Calculated properties

[r²SCAN+SOC] orthorhombic Ba3Sb2O in Pbam, no. 55 (remark: The undoped crystal's own electrons and holes change the coefficient by 10 μV/K or more up to 10¹⁸ per cm³ at 600 K and up to 10¹⁹ at 900 K, and the second set's often at heavier doping and lower temperature too. Those values, of which some even have their sign reversed, hang on the gap, and on giving electrons and holes the same relaxation time. r2SCAN usually makes a gap too narrow. HSE06 gives these bands a gap of 0.90 eV): Seebeck coefficient α at 900 K without doping = -84 μV K⁻¹
[r²SCAN+SOC] rucklidgeite (PbBi2Te4) (remark: The undoped crystal's own electrons and holes change the coefficient by 10 μV/K or more up to 10¹⁹ per cm³ at 300 K, up to 10²⁰ at 600 K and up to 10²⁰ at 900 K, and the second set's often at heavier doping and lower temperature too. Those values hang on the gap, and on giving electrons and holes the same relaxation time. r2SCAN usually makes a gap too narrow. HSE06 gives these bands a gap of 0.11 eV): undoped a-axis Seebeck coefficient at 300 K = -17 μV K⁻¹
[HSE06+SOC] monoclinic ScSb3S6 in P2_1/m, no. 11: Seebeck coefficient α at 600 K without doping = -294 μV K⁻¹
[HSE06+SOC] tetragonal Ag4TiSe4 in I-42m, no. 121: undoped a-axis Seebeck coefficient at 900 K = 413 μV K⁻¹, thermoelectric power of the undoped crystal parallel to the c axis at 900 K = 3 μV K⁻¹
[HSE06+SOC] monoclinic LaBi3S6 in P2_1/m, no. 11: undoped thermopower at 600 K with ∇T along the direction of best electrical conduction = -296 μV K⁻¹, Seebeck coefficient S of the undoped material at 600 K along the axis of second-highest conductivity = -577 μV K⁻¹, zero-doping Seebeck coefficient at 600 K in the third most conductive principal direction = 467 μV K⁻¹
[r²SCAN+SOC] tetragonal Sr5Bi2OS in P4/mmm, no. 123 (remark: The undoped crystal's own electrons and holes change the coefficient by 10 μV/K or more up to 10¹⁸ per cm³ at 900 K, and the second set's often at heavier doping and lower temperature too. Those values hang on the gap, and on giving electrons and holes the same relaxation time. r2SCAN usually makes a gap too narrow. HSE06 gives these bands a gap of 0.90 eV): Seebeck coefficient α at 300 K without doping = 250 μV K⁻¹
[r²SCAN+SOC] orthorhombic KCuS in Pnma, no. 62: Seebeck coefficient α at 900 K without doping = -348 μV K⁻¹
[HSE06+SOC] GaAlTe2 in P-6m2: Seebeck coefficient α at 900 K without doping = 26 μV K⁻¹